Computed values

Task: estimate the DFT (PBEsol) result for Hf2N (dihafnium nitride) (P42/mnm, tetragonal).
Answer: volume 15.1 Å³ per atom

Task: estimate the G0W0 with spin-orbit coupling result for La10Bi8O27 (P1).
Answer: calculated band gap Eg 2.61 eV